Computed values

Ni<sub>4</sub>Ag<sub>3</sub>In<sub>3</sub> [P2/m, no. 10]
functional: r²SCAN
K<sub>0</sub>: 111 GPa

LaSeH [P-6m2, no. 187]
functional: evGW0@PBEsol
remark: doubtful: the result may have an error that comes from the set-up or the analysis
photon energy at which the absorption coefficient reaches 10 μm⁻¹: 4.508 eV
589 nm reflectivity: 19.43 %
optical constant n at 589 nm: 2.577
k (589 nm): 0.000
optical constant n at 193 nm: 2.580
k (193 nm): 1.640

Pd<sub>5</sub>PbAs [P4/mmm, no. 123]
functional: r²SCAN
E<sub>form</sub>: -0.37 eV atom⁻¹

sigma-phase Ta<sub>2</sub>Al
functional: PBEsol
mean atomic volume: 16.7 Å^3/atom

Sr<sub>6</sub>CTeCl<sub>6</sub> [P4/mmm, no. 123]
functional: PBEsol
E<sub>form</sub>: -1.75 eV atom⁻¹

Al<sub>2</sub>SeS [P2/m, no. 10]
functional: PBEsol
average electron effective mass: 0.95 m_0

CsRbPtC<sub>2</sub> [P3m1, no. 156]
functional: MS0
average electron effective mass: 0.32 m_0

PdO2F2 [P-1]
functional: SevenNet-0+D3(BJ) (machine-learned potential)
E<sub>form</sub>: -0.74 eV atom⁻¹